First-principles data

Within TPSS, hexagonal tin carbide (SnC) (space group P6₃mc) (under uniaxial strain of -1.6% in the [11-20] direction) is found to have a conduction-band effective mass of 0.07 m₀.